Computed values

Co replacing Si at the Σ3 (112)[1-10] symmetrical tilt grain boundary in C1 CoSi2, substituting on the most compressed Si site, one antisite atom per 1.04 nm² by r2SCAN (remark: not checked against measurements; the antisite atom relaxes over 1 Å off that site) -> segregation energy from a substitutional site in bulk CoSi2 (negative if bound) 0.04 eV